Calculated properties

DFT-PBEsol gives Cs₄Cu₂AuAg in Pmm2 a formation energy of 0.1 eV/atom.
SevenNet-l3i5+D3(BJ) (machine-learned potential) predicts that HfTeSe2S2 in P-1 has a formation energy of -0.8 eV/atom.
optB88-vdW gives InMg₅ in P4/mmm a formation energy of 0.0 eV/atom.
DFT-PBEsol predicts that SrCo₂Al₃ in P6/mmm has a formation energy of -0.3 eV/atom.